Na4TiP2O9 in Cmme, +6.75% shear strain between [010] and [100]; r2SCAN; strain-induced change in total energy 3.208 meV atom⁻¹; shear stress τ 1.609 GPa
orthorhombic ferric titanate in Cmc2₁, #36, -1.5% uniaxial strain parallel to [100]; rigid-ion Morse (force field); strain-induced change in total energy 1.867 meV atom⁻¹; uniaxial normal stress (compression negative) -3.630 GPa
rhombohedral antimony(III) telluride in R3̄m, #166, under uniaxial strain of +4.5% in the [112̄0] direction, other dimensions fixed; PBE+D3(BJ); strain-induced change in total energy 14.67 meV atom⁻¹; uniaxial normal stress (compression negative) 3.202 GPa
HfZrMo4N6 in P3m1, +1.6% biaxial strain in the (0001) plane; PET-OMat-S (machine-learned potential); strain-induced change in total energy 6.743 meV atom⁻¹; mean in-plane stress σ∥ (positive = tensile) 6.030 GPa